[r2SCAN meta-GGA] Cu7Zn (P2/m), iron replacing copper (site 1 of 5), on 1 of 28 sublattice sites: density of states within about 0.4 eV of the Fermi level = 0.326 states/eV per atom, spin polarisation near the Fermi level = -9.91 %, net spin moment of the cell = 2.734 μB, largest spin moment on one atom = 2.782 μB
[RPBE] Nb2WVO8 (P2/m): density of states within about 0.4 eV of the Fermi level = 0.471 states/eV per atom, spin polarisation near the Fermi level = 28.33 %, largest spin moment on one atom = 1.403 μB